We ran r2SCAN+rVV10 on rutile TiO2 with 1 Te for Ti in 8 formula units (stress-free, space group Cm) (remark: not checked against measurements) and found that its effective coordination number of Te is 5.6, its largest displacement of Te from its ideal site is 0.08 Å and its largest displacement of O from its ideal site is 0.16 Å.
When tetragonal (P42/nmc) Hf0.5Zr0.5O2 doped with 3.12 at.% Te (cation basis) (zero pressure, one Zr16Hf15TeO64 SQS) is calculated with r2SCAN+rVV10, the effective coordination number of Te is 4.7, the mean bond length of Te is 2.073 Å, the effective coordination number of Hf is 6.5, the mean bond length of Hf is 2.137 Å, the effective coordination number of Zr is 6.6 and the mean bond length of Zr is 2.150 Å.